DFT results

## Ba₃WO₆ (R-3, rhombohedral)
HSE results
calculated smallest direct gap: 4.48 eV
calculated E_gap with SO coupling: 4.43 eV
calculated smallest direct gap including spin–orbit coupling (SOC): 4.44 eV

## KVHSe₂O₇ (P2₁/m, monoclinic)
HSE results
calculated smallest direct gap: 3.77 eV